Task: estimate the DD-PBE0 on HSE06 geometries result for tellurium at the oxygen position in monoclinic ZrO2 (space group No. 14) (charge state -1, total spin 1/2, O site with CN = 3 (avg. O–Zr 2.09 Å), point group ≈ C1).
Answer: total spin population on the O atoms 0.27 electrons, total spin population on the Te atoms 0.01 electrons and total spin population on the Zr atoms 0.72 electrons